Simulation summary

Task: estimate the DFT-r2SCAN result for a regular Si-Si bond with added 2 H near the interface of SiO2 on Si0.75Ge0.25(001) strained to Si (1.5 Å into the Si0.75Ge0.25 from interface 1) (remark: one site in one model; one charge is only metastable; includes a wider rearrangement of the stack; its depth differs with its charge; the same calculation in HSE06 missed its lab check).
Answer: energy of the +1/0 transition level relative to the valence-band edge of Si0.75Ge0.25 -0.46 eV

Q: What does DFT-HSE06 give for W on Si's site near the interface of pseudomorphic Si0.75Ge0.25 on Si(001) (2.0 Å into the Si from interface 1, at a site bonded to 4 Si) (remark: one site in one model)?
A: The energy of the 0/-1 transition level relative to the valence-band edge of Si0.75Ge0.25 is 0.79 eV, the E_CBM(Si0.75Ge0.25) − ε(0/-1) is 0.12 eV, the energy of the 0/-1 charge transition level above the valence-band maximum of silicon is 1.06 eV and the (0/-1) charge transition level below the CBM of Si is 0.07 eV.

Task: estimate the DFT-HSE06 result for the H interstitial near the interface between HfO2/SiO2 and Si0.75Ge0.25(001) strained to Si (0.6 Å into the Si0.75Ge0.25 from interface 1, the upper (001) face of Si0.75Ge0.25 against SiO2, bonded to 2 Si at charge +1, bonded to 1 Si at charge -1) (remark: one site in one model; a metastable level; its rebonding leaves an atom further out short of a bond; this method missed its lab check).
Answer: energy of the 0/-1 transition level relative to the valence-band edge of Si0.75Ge0.25 0.26 eV, E_CBM(Si0.75Ge0.25) − ε(0/-1) 0.65 eV, E(0/-1) − E_V, with E_V of amorphous SiO2 4.48 eV, conduction band minimum of amorphous SiO2 minus the (0/-1) charge transition level 2.99 eV, E(0/-1) − E_V, with E_V of amorphous HfO2 3.72 eV and conduction band minimum of amorphous HfO2 minus the (0/-1) charge transition level 1.83 eV